Calculated properties

formula & space group & system & functional & remark & γ_surf [J/m2] \\
\hline
intermetallic BaPd3Cu2 & P6/mmm, #191 & (21-32) facet & DFT-PBEsol & - & 1.41 \\
intermetallic Fe5Sn & C2/m, #12 & (20-1) facet & DFT-r2SCAN & - & 1.89 \\
Tb(SO3)F & P21/m, #11 & (100) facet & DFT-r2SCAN & - & 0.56 \\
Bi3TeSe6 & P21/m, #11 & (10-1) facet & r2SCAN+rVV10 & - & 0.33 \\
cadmium beryllium telluride (CdBe4Te5) & I-4, #82 & (312) facet & r2SCAN+rVV10 & - & 0.51 \\
La3PBr3 & I4132, #214 & (110) facet & DFT-r2SCAN & - & 0.47 \\
Hg & Pm-3m, #221 & (100) facet & DFT-r2SCAN & - & 0.25 \\
Mg15Al & P-6m2 & (10-10) surface & DFT-r2SCAN & - & 0.69 \\
Sr3InP3 & Pnma & (100) surface & DFT-r2SCAN & - & 0.49 \\
ordered In0.75Ga1.25O3 & Ia-3d, #230 & (110) facet & DFT-r2SCAN & perhaps lowered by a distortion & 1.58 \\
silver copper tantalum selenide (AgCu2TaSe4) & P-42m, #111 & (001) facet & DFT-r2SCAN & - & 0.37 \\
vanadium iridium silicide (V6IrSi) & F4132, #210 & (111) facet & DFT-r2SCAN & - & 3.10 \\
LiSr3TaO6 & R-3c & (01-12) surface & DFT-r2SCAN & - & 1.05 \\
intermetallic Cu15CdGa4 & P4/mmm, #123 & (115) facet & DFT-PBEsol & - & 1.31 \\
Sr2InAl3 & Cm & (001) surface & DFT-r2SCAN & - & 0.60 \\
RbCeTe2 & R-3m & (0001) surface & DFT-r2SCAN & - & 0.45 \\